Computed values

PBEsol ΔSCF on r²SCAN+rVV10 geometries predicts that a C atom (in C4H10Al; bonded to 3 H and C; 1.5 Å above the adsorbate-free surface's top heavy atom) of the adsorbed product of the step O-H* + AlEt3 → O-AlEt2* + C2H6 on α-cristobalite SiO₂(101) slab with single (Q3) silanols at a coverage of 4.9 nm⁻² (coverage 0.61 per nm²) (remark: its lab check passed, but had no case like this; the product may have lower forms) has a core-level C 1s binding energy (from the vacuum level of the adsorbate-free surface, calibrated to one measured line) of 289.46 eV.